First-principles data

HSE06-D3//r²SCAN+rVV10 gives GeCl4 adsorbate on the (101) surface of α-cristobalite SiO2 bearing 2.4 Me3SiO– and 2.4 OH groups per nm² (coverage 0.61 per nm², intact) (remark: not checked against measurements; distant slab atoms move, so it may depend on the cell's size; one of several forms of this termination) an adsorption energy (negative if bound) of -0.48 eV.